Simulation summary

tetragonal molybdenum monoboride [I41/amd, #141] ([001] axis strained uniaxially by -3%) was studied in LDA, where its electronic density of states near the Fermi level (within about 0.2 eV) equals 0.328 states/eV per atom.